Computed values

Q: What does HSE06 hybrid DFT give for an isolated sheet of F₂ORe (C2/m, No. 12) (2-layer) (remark: doubtful: the k-mesh, or the interpolation on it, may be too coarse)?
A: The electronic density of states near the Fermi level (within about 0.2 eV) is 0.148 states/eV per atom.

Q: What does HISS give for Al₃Ge₂Sc₃Zn (P6̄2m, No. 189)?
A: The electronic density of states near the Fermi level (within about 0.2 eV) is 0.338 states/eV per atom.

Task: estimate the HSE06 hybrid DFT result for Al₄Mo(100) surface (I4/m, No. 87) (16.4 Å thick layer).
Answer: electronic density of states near the Fermi level (within about 0.2 eV) 0.341 states/eV per atom

Q: What does DFT (PBEsol) give for Al₃Cu₂PtZr₃(101̄0) surface (P6̄2m, No. 189) (5.7 Å thick layer)?
A: The electronic density of states near the Fermi level (within about 0.2 eV) is 1.142 states/eV per atom.

Task: estimate the DFT (PBEsol) result for CrRh₂Te₄(001) surface (C2/m, No. 12) (11.8 Å thick layer).
Answer: electronic density of states near the Fermi level (within about 0.2 eV) 0.783 states/eV per atom, electron spin polarization in an energy window around EF 3.73 % and maximum atom-resolved spin moment 2.632 Bohr magnetons

Q: What does vdW-DF2 give for the (110) surface of BaPt2Sb2 (C2/m) (14.3 Å film)?
A: The electronic density of states near the Fermi level (within about 0.2 eV) is 0.491 states/eV per atom.

Task: estimate the v2-sregTM result for Al₃CuGe₂Sc₂Y (Amm2, No. 38).
Answer: electronic density of states near the Fermi level (within about 0.2 eV) 0.472 states/eV per atom

Task: estimate the HISS result for the (110) surface of V2CrMn (Fm-3m) (8.1 Å film).
Answer: electronic density of states near the Fermi level (within about 0.2 eV) 0.565 states/eV per atom

Task: estimate the HSE06 hybrid DFT result for Ir₃Mn(111) surface (Pm3̄m, No. 221) (6.5 Å thick layer).
Answer: electronic density of states near the Fermi level (within about 0.2 eV) 0.633 states/eV per atom, electron spin polarization in an energy window around EF 26.84 % and maximum atom-resolved spin moment 4.349 Bohr magnetons

Task: estimate the DFT (PBEsol) result for SnVW (I4/mmm, No. 139).
Answer: electronic density of states near the Fermi level (within about 0.2 eV) 0.952 states/eV per atom

Task: estimate the r2SCAN meta-GGA result for Ta3GeSi5 (C2).
Answer: electronic density of states near the Fermi level (within about 0.2 eV) 0.311 states/eV per atom

Q: What does r2SCAN meta-GGA give for CPd₂V₂(101̄1) surface (R3̄m, No. 166) (4.9 Å thick layer)?
A: The electronic density of states near the Fermi level (within about 0.2 eV) is 0.899 states/eV per atom.

Q: What does DFT (PBEsol) give for NbO₈TiW₂(010) surface (Cmm2, No. 35) (6.9 Å thick layer)?
A: The electronic density of states near the Fermi level (within about 0.2 eV) is 0.536 states/eV per atom.

Task: estimate the HSE06 hybrid DFT result for RhSn₂(101) surface (I4/mcm, No. 140) (4.2 Å thick layer).
Answer: electronic density of states near the Fermi level (within about 0.2 eV) 0.499 states/eV per atom

Q: What does SOGGA give for InLa₈Mg₂(001) surface (C2/m, No. 12) (7.6 Å thick layer)?
A: The electronic density of states near the Fermi level (within about 0.2 eV) is 1.387 states/eV per atom.

Q: What does DFT (PBEsol) give for Nb₃Ta₈(001) surface (C2/m, No. 12) (10.9 Å thick layer)?
A: The electronic density of states near the Fermi level (within about 0.2 eV) is 1.247 states/eV per atom.

Q: What does WC give for Ir₅Pt (P4/mmm, No. 123)?
A: The electronic density of states near the Fermi level (within about 0.2 eV) is 1.022 states/eV per atom.

Task: estimate the BLYP result for L12 Ir₃Nb(311) surface (3.5 Å thick layer).
Answer: electronic density of states near the Fermi level (within about 0.2 eV) 1.429 states/eV per atom

Task: estimate the rev-vdW-DF2 result for PdRh (P3m1, No. 156).
Answer: electronic density of states near the Fermi level (within about 0.2 eV) 1.772 states/eV per atom and average Fermi velocity 2.691 10⁵ m/s

Q: What does PBEsol+D4 give for a (001)-oriented slab of AuInLa (thickness: approx. 12 Å, indexing: ordered cell, substitution: Sr for outermost La)?
A: The electronic density of states near the Fermi level (within about 0.2 eV) is 0.737 states/eV per atom.

Q: What does DFT-LDA give for AsC₂GeZr₄(112̄0) surface (P6̄m2, No. 187) (5.0 Å thick layer)?
A: The electronic density of states near the Fermi level (within about 0.2 eV) is 0.495 states/eV per atom.

Q: What does DFT (PBEsol) give for HfMoSi₄(110) surface (P4/mmm, No. 123) (4.5 Å thick layer)?
A: The electronic density of states near the Fermi level (within about 0.2 eV) is 0.653 states/eV per atom.

Q: What does r2SCAN meta-GGA give for Ga₃Mg(111) surface (Pm3̄m, No. 221) (4.8 Å thick layer) (remark: doubtful: the k-mesh, or the interpolation on it, may be too coarse)?
A: The electronic density of states near the Fermi level (within about 0.2 eV) is 0.405 states/eV per atom.

Task: estimate the r2SCAN meta-GGA result for Ti2Ge (P4/nmm).
Answer: electronic density of states near the Fermi level (within about 0.2 eV) 0.846 states/eV per atom

Q: What does DFT (PBEsol) give for the (10-11) surface of HfFe6Sn6 (P6/mmm) (12.2 Å film) (remark: not the ground state)?
A: The electronic density of states near the Fermi level (within about 0.2 eV) is 0.819 states/eV per atom, the electron spin polarization in an energy window around EF is -22.86 % and the maximum atom-resolved spin moment is 2.370 Bohr magnetons.

Task: estimate the v2-sregTM result for BaGaPd₂Sb(100) surface (P4/nmm, No. 129) (6.9 Å thick layer).
Answer: electronic density of states near the Fermi level (within about 0.2 eV) 0.847 states/eV per atom

Q: What does optB86b-vdW give for Cu₈Ir(110) surface (I4/mmm, No. 139) (10.8 Å thick layer)?
A: The electronic density of states near the Fermi level (within about 0.2 eV) is 0.462 states/eV per atom.

Q: What does DFT-LDA give for NiAu (P4/nmm)?
A: The electronic density of states near the Fermi level (within about 0.2 eV) is 1.068 states/eV per atom, the average Fermi velocity is 2.637 10⁵ m/s, the electron spin polarization in an energy window around EF is -55.49 %, the maximum atom-resolved spin moment is 0.414 Bohr magnetons, the magnetocrystalline anisotropy K per atom (K > 0 for an easy axis) is 0.108 meV per atom and the MAE density (easy axis if positive) is 1.302 MJ/m³.

Q: What does HSE12 give for In₃Mg₃Pt₂Rh(101̄0) surface (P6̄2m, No. 189) (20.0 Å thick layer)?
A: The electronic density of states near the Fermi level (within about 0.2 eV) is 0.343 states/eV per atom.

Task: estimate the EV93 result for a (110)-oriented slab of GePtRu₃Si₃ (about 11 Å thick, with lead in place of the outermost silicon) (remark: doubtful).
Answer: electronic density of states near the Fermi level (within about 0.2 eV) 0.375 states/eV per atom

Task: estimate the DFT (PBEsol) result for La₅NS₄(010) surface (R3̄m, No. 166) (7.9 Å thick layer).
Answer: electronic density of states near the Fermi level (within about 0.2 eV) 0.623 states/eV per atom

Task: estimate the v2-sregTM result for S₂Sc₆SeTe₃(010) surface (C2/m, No. 12) (5.8 Å thick layer).
Answer: electronic density of states near the Fermi level (within about 0.2 eV) 0.716 states/eV per atom